Simulation summary

We ran RPBE on the (11-26) surface of Mn3CrSe6 (space group R-3) and found that its adsorption energy of H by RPBE is 0.35 eV. When the (100) surface of rock-salt ZrN (space group Fm-3m) is calculated with RPBE, the adsorption energy of H by RPBE is -0.017 eV. When the B2 ScZn (110) surface is calculated with RPBE, the adsorption energy of H by RPBE is -0.74 eV, the adsorption energy of S by RPBE is -2.71 eV and the adsorption energy of H less that of S by RPBE is 1.96 eV. When the tetragonal Dy3U2Ru4 (001) surface (space group I4/mmm) (slab: large) is calculated with RPBE, the adsorption energy of H by RPBE is -0.50 eV, the adsorption energy of CO by RPBE is -1.496 eV and the adsorption energy of H less that of CO by RPBE is 1.00 eV. When the NiAs-type CuSn (11-22) surface (slab: large) is calculated with RPBE, the adsorption energy of H by RPBE is 0.26 eV, the adsorption energy of O by RPBE is 0.92 eV and the adsorption energy of H less that of O by RPBE is -0.65 eV. We ran RPBE on ZrCu4Ag (space group F-43m) and found that its adsorption energy of H by RPBE is -0.369 eV, its adsorption energy of CO by RPBE is -1.05 eV and its adsorption energy of H less that of CO by RPBE is 0.68 eV. We ran RPBE on the cubic TaC (100) surface and found that its adsorption energy of H by RPBE is 0.14 eV, its adsorption energy of N by RPBE is 0.35 eV and its adsorption energy of H less that of N by RPBE is -0.216 eV. We ran RPBE on the orthorhombic Ca2CuAg (013) surface (space group Amm2) (slab: large) and found that its adsorption energy of H by RPBE is -0.499 eV. When the face-centered cubic Ir (111) surface (slab: large) is calculated with RPBE, the adsorption energy of H by RPBE is -0.311 eV, the adsorption energy of CO by RPBE is -1.71 eV and the adsorption energy of H less that of CO by RPBE is 1.40 eV. When the CuAl2-type FeSn2 (110) surface is calculated with RPBE, the adsorption energy of H by RPBE is -0.20 eV, the adsorption energy of OH by RPBE is -0.14 eV and the adsorption energy of H less that of OH by RPBE is -0.05 eV. We ran RPBE on the trigonal ErNiGeH (01-12) surface (space group P-3m1) and found that its adsorption energy of H by RPBE is -0.23 eV, its adsorption energy of S by RPBE is -1.474 eV and its adsorption energy of H less that of S by RPBE is 1.25 eV. When tetragonal HfNi4P2 (space group P42/mnm) is calculated with RPBE, the adsorption energy of H by RPBE is -0.60 eV. When the orthorhombic Zr3Fe4Si4 (100) surface (space group Immm) (slab: large) is calculated with RPBE, the adsorption energy of H by RPBE is -1.018 eV. When the tetragonal LaNiBiO (102) surface (space group P4/nmm) is calculated with RPBE, the adsorption energy of H by RPBE is 0.16 eV, the adsorption energy of S by RPBE is -1.007 eV and the adsorption energy of H less that of S by RPBE is 1.17 eV. We ran RPBE on the cubic Ni23B6 (111) surface (space group Fm-3m) and found that its adsorption energy of H by RPBE is -0.555 eV, its adsorption energy of CO by RPBE is -1.69 eV and its adsorption energy of H less that of CO by RPBE is 1.14 eV. When the (001) surface of Pt3BiSbSe2 (space group C2/m) is calculated with RPBE, the adsorption energy of H by RPBE is 0.04 eV. We ran RPBE on the (110) surface of TaNbTc2 (space group Fm-3m) and found that its adsorption energy of H by RPBE is -0.78 eV, its adsorption energy of S by RPBE is -2.80 eV and its adsorption energy of H less that of S by RPBE is 2.03 eV. We ran RPBE on the tetragonal Pd6CuZn2 (301) surface (space group P42/mnm) and found that its adsorption energy of H by RPBE is -0.45 eV, its adsorption energy of OOH by RPBE is 3.903 eV and its adsorption energy of H less that of OOH by RPBE is -4.35 eV. When the (20-1) surface of Th2Re2Si2C (space group C2/m) is calculated with RPBE, the adsorption energy of H by RPBE is -0.526 eV. We ran RPBE on the orthorhombic Fe6GaAl5 (010) surface (space group Cmmm) and found that its adsorption energy of H by RPBE is -0.009 eV. We ran RPBE on the trigonal PdTe2 (0001) surface (space group P-3m1) and found that its adsorption energy of H by RPBE is 0.56 eV. When the FeB-type ZrGe (210) surface is calculated with RPBE, the adsorption energy of H by RPBE is 0.001 eV. When the tetragonal TaMoN (001) surface (space group P4/nmm) (slab: large) is calculated with RPBE, the adsorption energy of H by RPBE is -0.28 eV, the adsorption energy of OH by RPBE is -0.87 eV and the adsorption energy of H less that of OH by RPBE is 0.59 eV. We ran RPBE on the (101) surface of Cs2Au3Sn (space group Pmma) (remark: relaxed again to an a axis 6% longer than its try's) and found that its adsorption energy of H by RPBE is -0.29 eV.